Computed values

AMSET without the carriers' screening of phonons (r2SCAN's bands fitted to HSE06's, with spin-orbit coupling) predicts that cubic Sc3Cu3Sb4 (scandium copper antimonide) [I-43d, #220] (temperature: 300, bands: hse06, carriers: holes, doping: 19) has a Seebeck coefficient with 10¹⁹ holes per cm³ at 300 K by AMSET of 368 μV/K, a peak power factor with holes at 300 K by AMSET of 54.6 μW/(cm K²), a peak power factor with holes at 300 K by AMSET along the best axis of 54.6 μW/(cm K²), a ratio of the best axis's peak power factor with holes at 300 K by AMSET to the worst axis's at that doping of 1.0 and a peak figure of merit with holes at 300 K for an assumed lattice of 0.87.
AMSET without the carriers' screening of phonons (r2SCAN's bands fitted to HSE06's, with spin-orbit coupling) predicts that tetragonal BaGe2As2 [P42mc, #105] (temperature: 300, bands: hse06, carriers: holes, doping: 19) has a Seebeck coefficient with 10¹⁹ holes per cm³ at 300 K by AMSET of 152 μV/K, a peak power factor with holes at 300 K by AMSET of 4.0 μW/(cm K²), a peak power factor with holes at 300 K by AMSET along the best axis of 4.0 μW/(cm K²), a ratio of the best axis's peak power factor with holes at 300 K by AMSET to the worst axis's at that doping of 1.0 and a peak figure of merit with holes at 300 K for an assumed lattice of 0.11.
AMSET without the carriers' screening of phonons (r2SCAN's bands fitted to HSE06's, without spin-orbit coupling) predicts that half-Heusler ScNiSb [F-43m, #216] (temperature: 300, bands: hse06, carriers: holes, doping: 19) has a Seebeck coefficient with 10¹⁹ holes per cm³ at 300 K by AMSET of 290 μV/K, a peak power factor with holes at 300 K by AMSET of 40.7 μW/(cm K²), a peak power factor with holes at 300 K by AMSET along the best axis of 40.7 μW/(cm K²), a ratio of the best axis's peak power factor with holes at 300 K by AMSET to the worst axis's at that doping of 1.0 and a peak figure of merit with holes at 300 K for an assumed lattice of 0.74.
AMSET without the carriers' screening of phonons (r2SCAN's bands fitted to HSE06's, with spin-orbit coupling) predicts that trigonal antimony(III) telluride [P-3m1, #164] (temperature: 300, bands: hse06, carriers: holes, doping: 19) has a Seebeck coefficient with 10¹⁹ holes per cm³ at 300 K by AMSET of 94 μV/K, a peak power factor with holes at 300 K by AMSET of 4.0 μW/(cm K²), a peak power factor with holes at 300 K by AMSET along the best axis of 4.8 μW/(cm K²), a ratio of the best axis's peak power factor with holes at 300 K by AMSET to the worst axis's at that doping of 2.0 and a peak figure of merit with holes at 300 K for an assumed lattice of 0.11.